Calculated properties

At the r2SCAN meta-GGA level, tetragonal Cu$_2$Ge$_4$NbZr [P4mm, #99] shows a mean Bader charge (Zr) of 1.50 e, a mean Bader charge (Nb) of 1.09 e, a mean Bader charge (Cu) of -0.12 e and a mean Bader charge (Ge) of -0.59 e.